First-principles data

According to LAK on r2SCAN geometries, a Ga atom (bonded to 4 O; 3.75 Å from the defect) at an O vacancy (charge +2; the missing O was bonded to 1 Ga and 2 Zn; nearest metals Zn at 2.3 Å, Ga at 2.3 Å, Ga at 3.0 Å, Zn at 3.2 Å and Ga at 3.8 Å) in amorphous InGaZnO4 with a low mass density of 5.53 g cm⁻³ (remark: such values missed their lab check; a learned potential made the glass; includes a lasting rearrangement of the glass) has a ⁷¹Ga quadrupole coupling constant (C_Q) of -12.7 MHz.